* Zn<sub>2</sub>Au<sub>8</sub>Si (#8): DFT (r2SCAN) N(E<sub>F</sub>) with SOC 0.22 per eV per atom
* La2Zn2Sn (Cmmm): DFT (r2SCAN) E<sub>f</sub> -0.59 eV atom⁻¹